PBE run on SrMg₂P₂ [P3̄m1, #164] finished: ρ_calc = 2.812 g/cc, avg. NN distance r_NN = 2.715 Å, lattice parameter a = 4.312 Å, unit cell dimension c = 7.268 Å, avg. NN distance at the P site (4 neighbors) = 2.617 Å
PBE run on Pt₃Zn₃TlSn [Amm2, #38] finished: ρ_calc = 12.90 g/cc, avg. NN distance r_NN = 2.618 Å, lattice parameter a = 4.459 Å, b-axis lattice constant = 7.047 Å, unit cell dimension c = 9.047 Å, avg. NN distance at the Tl site (10 neighbors) = 2.894 Å
PBEsol run on Ga₃PAsBi [Imm2, #44] finished: ρ_calc = 5.937 g/cc, avg. NN distance r_NN = 2.476 Å, lattice parameter a = 4.094 Å, b-axis lattice constant = 4.094 Å, unit cell dimension c = 17.49 Å, avg. NN distance at the Ga site (4 neighbors) = 2.517 Å
r2SCAN run on CsCa₄AsO₃ [P6̄m2, #187] finished: ρ_calc = 3.037 g/cc, avg. NN distance r_NN = 2.405 Å, lattice parameter a = 7.424 Å, unit cell dimension c = 4.767 Å, avg. NN distance at the Cs site (12 neighbors) = 3.234 Å
PBEsol run on Cu₃Pt [Imm2, #44] finished: ρ_calc = 12.86 g/cc, avg. NN distance r_NN = 2.552 Å, lattice parameter a = 2.712 Å, b-axis lattice constant = 8.420 Å, unit cell dimension c = 4.362 Å, avg. NN distance at the Cu site (12 neighbors) = 2.604 Å
rev-vdW-DF2 run on GeAs₂S₂Te₂ [R3̄m, #166] finished: ρ_calc = 5.573 g/cc, avg. NN distance r_NN = 2.754 Å, lattice parameter a = 3.939 Å, unit cell dimension c = 36.04 Å, avg. NN distance at the As site (3 neighbors) = 2.796 Å
PBEsol run on Cr₃MnSe₄ [P2/m, #10] (remark: not the ground state; doubtful) finished: ρ_calc = 6.316 g/cc, lattice parameter a = 5.830 Å
PBE run on δ-HfH₂ finished: ρ_calc = 11.36 g/cc, avg. NN distance r_NN = 2.047 Å, lattice parameter a = 4.726 Å, avg. NN distance at the Hf site (8 neighbors) = 2.047 Å [expt.: HfH2 (tetragonal, I4/mmm): density = 11.4 g/cm³ (298 K)]
r2SCAN run on TiMo₃N₄ [P2/m, #10] finished: ρ_calc = 8.207 g/cc, avg. NN distance r_NN = 2.150 Å, lattice parameter a = 4.935 Å, b-axis lattice constant = 2.857 Å, unit cell dimension c = 5.621 Å, angle β between the conventional lattice vectors a and c = 90.14 °
PBE run on InGa₃O₆ [R32, #155] finished: ρ_calc = 6.451 g/cc, avg. NN distance r_NN = 1.979 Å, lattice parameter a = 5.189 Å, unit cell dimension c = 27.81 Å
PBE run on GeScSbS₄ [I4̄m2, #119] finished: ρ_calc = 3.930 g/cc, avg. NN distance r_NN = 2.622 Å, lattice parameter a = 5.382 Å, unit cell dimension c = 10.72 Å, avg. NN distance at the Sc site (6 neighbors) = 2.649 Å
PBE run on Zr₂Cd [I4/mmm, #139] finished: ρ_calc = 7.274 g/cc, avg. NN distance r_NN = 3.092 Å, lattice parameter a = 3.092 Å, unit cell dimension c = 14.08 Å, avg. NN distance at the Zr site (12 neighbors) = 3.160 Å